First-principles data

1. a-InGaZnO (In:Ga:Zn = 2:1:1), In atom (bonded to 6 O at 2.10 to 2.23 Å), no defects, quench #4: r²SCAN with semicore states (remark: such values missed their lab check, which had only other elements; a learned potential made the glass; the sign means little, as η is near 1) nuclear quadrupole interaction constant C_Q(¹¹⁵In) -110 MHz
2. amorphous In-Ga oxide (In:Ga = 2:1), In atom (bonded to 5 O at 2.05 to 2.22 Å), defect-free, quenched sample 2: DFT (r2SCAN) (remark: such values missed their lab check, which had only other elements; a learned potential made the glass) nuclear quadrupole interaction constant C_Q(¹¹⁵In) -309 MHz, quadrupole asymmetry parameter η 0.74
3. amorphous InGaZnO$_{4}$ with a low mass density of 4.75 g cm⁻³, In atom (bonded to 5 O; 2.84 Å from the defect) at an O vacancy (charge +2; the missing O was bonded to 2 In and 1 Ga; nearest metals Ga at 2.0 Å, In at 2.4 Å, Zn at 2.8 Å, Ga at 2.8 Å and In at 2.8 Å): DFT (r2SCAN) (remark: such values missed their lab check, which had only other elements; a learned potential made the glass; includes a lasting rearrangement of the glass) nuclear quadrupole interaction constant C_Q(¹¹⁵In) 361 MHz, quadrupole asymmetry parameter η 0.59
4. a-InGaZnO (In:Ga:Zn = 3:1:1), In atom (with a share of the trapped electrons; neighbours O at 2.15, 2.15 and 2.38 Å; nearest metal In at 3.22 Å; 2.46 Å from the defect) at an O vacancy holding one H (charge -1; as H on metal; the missing O was bonded to 2 In and 1 Ga; nearest metals Ga at 1.9 Å, In at 2.2 Å, In at 2.5 Å, In at 3.5 Å and In at 3.7 Å): LAK on r²SCAN geometries (remark: such values missed their lab check, which had only other elements; a learned potential made the glass; it may ionize in a larger cell; metals trap two of the electrons, and in HSE06 such forms are almost never as stable as charge +1; the sign means little, as η is near 1) nuclear quadrupole interaction constant C_Q(¹¹⁵In) -291 MHz, quadrupole asymmetry parameter η 0.94
5. a-InGaZnO (In:Ga:Zn = 4:1:1), In atom (bonded to 5 O; 2.52 Å from the defect) at interstitial H (charge -1; as a hydroxyl; nearest metals Zn at 2.3 Å, Ga at 2.5 Å, In at 2.5 Å, Zn at 2.7 Å and Ga at 2.8 Å): LAK on r²SCAN geometries (remark: such values missed their lab check, which had only other elements; a learned potential made the glass; it may ionize in a larger cell; metals trap two of the electrons, and in HSE06 such forms are almost never as stable as charge +1) nuclear quadrupole interaction constant C_Q(¹¹⁵In) -186 MHz
6. a-InGaZnO (In:Ga:Zn = 2:2:1), In atom (bonded to 5 O at 2.04 to 2.30 Å), no defects, quench #5: LAK on r²SCAN geometries (remark: such values missed their lab check, which had only other elements; a learned potential made the glass) nuclear quadrupole interaction constant C_Q(¹¹⁵In) -145 MHz
7. a-InGaZnO (In:Ga:Zn = 5:1:3), In atom (bonded to 6 O; to 5 O without the defect; 3.03 Å from the defect) at interstitial H (charge -1; as a hydroxyl; nearest metals In at 2.4 Å, In at 2.6 Å, In at 2.6 Å, Ga at 2.7 Å and In at 3.0 Å): LAK on r²SCAN geometries (remark: such values missed their lab check, which had only other elements; a learned potential made the glass; the structure isn't a minimum in HSE06; it may ionize in a larger cell; metals trap two of the electrons, and in HSE06 such forms are almost never as stable as charge +1) nuclear quadrupole interaction constant C_Q(¹¹⁵In) 346 MHz
8. a-InZnO (In:Zn = 5:1), In atom (bonded to 6 O; 3.21 Å from the defect) at interstitial H (charge -1; as H on metal; nearest metals In at 1.9 Å, In at 2.3 Å, Zn at 2.6 Å, Zn at 2.9 Å and In at 3.2 Å): HSE06 on r²SCAN geometries (remark: such values missed their lab check, which had only other elements; a learned potential made the glass; usually not the lowest form at this charge) nuclear quadrupole interaction constant C_Q(¹¹⁵In) -315 MHz
9. a-InZnO (In:Zn = 1:1), In atom (bonded to 6 O at 2.11 to 2.35 Å), no defects, quench #4: r²SCAN with semicore states (remark: such values missed their lab check, which had only other elements; a learned potential made the glass) nuclear quadrupole interaction constant C_Q(¹¹⁵In) -145 MHz
10. amorphous In-Zn oxide (In:Zn = 2:1), In atom (bonded to 5 O; 3.99 Å from the defect) at an O vacancy holding one H (charge -1; as H on metal; the missing O was bonded to 3 In and 1 Zn; nearest metals Zn at 1.8 Å, In at 1.8 Å, In at 2.2 Å, Zn at 2.9 Å and In at 3.2 Å): LAK on r²SCAN geometries (remark: such values missed their lab check, which had only other elements; a learned potential made the glass; it may ionize in a larger cell; metals trap two of the electrons, and in HSE06 such forms are almost never as stable as charge +1) nuclear quadrupole interaction constant C_Q(¹¹⁵In) -147 MHz
11. a-InGaO (In:Ga = 1:1), In atom (bonded to 6 O; 3.53 Å from the defect) (the lower in coupling of 2 such) at interstitial H (charge -1; as H on metal; nearest metals Ga at 1.6 Å, In at 1.8 Å, Ga at 3.3 Å, In at 3.3 Å and In at 3.5 Å): DFT (r2SCAN) (remark: such values missed their lab check, which had only other elements; a learned potential made the glass; usually not the lowest form at this charge; includes a lasting rearrangement of the glass) nuclear quadrupole interaction constant C_Q(¹¹⁵In) -317 MHz, quadrupole asymmetry parameter η 0.17
12. a-InGaO (In:Ga = 1:2), In atom (bonded to 5 O; 3.34 Å from the defect) at interstitial H (charge -1; as H on metal; nearest metals In at 1.8 Å, Ga at 1.9 Å, Ga at 3.2 Å, In at 3.3 Å and Ga at 3.7 Å): DFT (r2SCAN) (remark: such values missed their lab check, which had only other elements; a learned potential made the glass; usually not the lowest form at this charge) nuclear quadrupole interaction constant C_Q(¹¹⁵In) 141 MHz, quadrupole asymmetry parameter η 0.76
13. a-InGaZnO (In:Ga:Zn = 2:1:2), In atom (bonded to 6 O; 2.91 Å from the defect) at interstitial H (charge -1; as a hydroxyl; nearest metals Ga at 2.3 Å, In at 2.4 Å, Zn at 2.7 Å, In at 2.7 Å and Zn at 2.8 Å): DFT (r2SCAN) (remark: such values missed their lab check, which had only other elements; a learned potential made the glass; it may ionize in a larger cell; metals trap two of the electrons, and in HSE06 such forms are almost never as stable as charge +1) nuclear quadrupole interaction constant C_Q(¹¹⁵In) 117 MHz, quadrupole asymmetry parameter η 0.81
14. amorphous In-Ga-Zn oxide (In:Ga:Zn = 5:1:6), In atom (bonded to 5 O at 2.14 to 2.32 Å), defect-free, quenched sample 4: HSE06 on r²SCAN geometries (remark: such values missed their lab check, which had only other elements; a learned potential made the glass) nuclear quadrupole interaction constant C_Q(¹¹⁵In) 188 MHz
15. a-InGaZnO (In:Ga:Zn = 4:2:3), In atom (bonded to 6 O; 3.79 Å from the defect) at an O vacancy (charge 0; the missing O was bonded to 1 In, 1 Ga and 1 Zn; nearest metals Ga at 1.5 Å, Zn at 1.6 Å, In at 2.1 Å, In at 3.2 Å and In at 3.4 Å): HSE06 on r²SCAN geometries (remark: such values missed their lab check, which had only other elements; a learned potential made the glass) nuclear quadrupole interaction constant C_Q(¹¹⁵In) 144 MHz
16. a-InGaO (In:Ga = 3:1), In atom (bonded to 6 O; 2.45 Å from the defect) at interstitial H (charge -1; as H on metal; nearest metals Ga at 1.5 Å, In at 2.3 Å, In at 2.5 Å, In at 3.3 Å and Ga at 3.4 Å): DFT (r2SCAN) (remark: such values missed their lab check, which had only other elements; a learned potential made the glass; usually not the lowest form at this charge; includes a lasting rearrangement of the glass) nuclear quadrupole interaction constant C_Q(¹¹⁵In) -263 MHz, quadrupole asymmetry parameter η 0.12
17. a-InGaZnO (In:Ga:Zn = 3:1:2), In atom (bonded to 6 O; 3.53 Å from the defect) at an O vacancy (charge +2; the missing O was bonded to 3 In and 1 Zn; nearest metals In at 2.4 Å, In at 2.5 Å, In at 2.6 Å, Zn at 2.8 Å and In at 3.5 Å): HSE06 on r²SCAN geometries (remark: such values missed their lab check, which had only other elements; a learned potential made the glass) nuclear quadrupole interaction constant C_Q(¹¹⁵In) 200 MHz
18. amorphous In-Ga-Zn oxide (In:Ga:Zn = 10:1:1), In atom (bonded to 5 O; 3.65 Å from the defect) at interstitial H (charge +1; as a hydroxyl; nearest metals In at 2.6 Å, In at 2.6 Å, Ga at 2.7 Å, In at 3.1 Å and Zn at 3.2 Å): HSE06 on r²SCAN geometries (remark: such values missed their lab check, which had only other elements; a learned potential made the glass) nuclear quadrupole interaction constant C_Q(¹¹⁵In) -137 MHz
19. amorphous In2O3, In atom (bonded to 4 O; to 5 O without the defect; 2.19 Å from the defect) at an O vacancy (charge +2; the missing O was bonded to 4 In; nearest metals In at 2.2 Å, In at 2.3 Å, In at 2.3 Å, In at 2.7 Å and In at 3.6 Å): HSE06 on r²SCAN geometries (remark: such values missed their lab check, which had only other elements; a learned potential made the glass; includes a lasting rearrangement of the glass; the sign means little, as η is near 1) nuclear quadrupole interaction constant C_Q(¹¹⁵In) -206 MHz
20. a-InGaZnO (In:Ga:Zn = 1:2:1), In atom (bonded to 6 O at 2.06 to 2.50 Å), no defects, quench #4: HSE06 on r²SCAN geometries (remark: such values missed their lab check, which had only other elements; a learned potential made the glass) nuclear quadrupole interaction constant C_Q(¹¹⁵In) 237 MHz
21. amorphous In-Ga oxide (In:Ga = 1:5), In atom (bonded to 6 O; 3.26 Å from the defect) at an O vacancy (charge +2; the missing O was bonded to 2 In and 2 Ga; nearest metals Ga at 2.0 Å, In at 2.4 Å, In at 3.0 Å, Ga at 3.1 Å and In at 3.3 Å): DFT (r2SCAN) (remark: such values missed their lab check, which had only other elements; a learned potential made the glass; includes a lasting rearrangement of the glass) nuclear quadrupole interaction constant C_Q(¹¹⁵In) -351 MHz, quadrupole asymmetry parameter η 0.17